* Si(100) 2×1 with both atoms of every dimer bearing one H, etch step (*Si)2(*SiH)Si(OH) + H2O(g) + H2O(g) → (*Si)2Si(OH)2 + *SiH2 + H2O(g) (H2O breaking the Si-Si dimer bond, with a second H2O as the proton's relay), 1.18 nm² surface cell: HSE06-D3(BJ)//r²SCAN+rVV10 (remark: r2SCAN+rVV10 missed its lab check on barriers) activation energy from the adsorbed state 1.29 eV, E_TS relative to the separated reactants 0.45 eV, transition-state energy relative to the adsorbed products 1.65 eV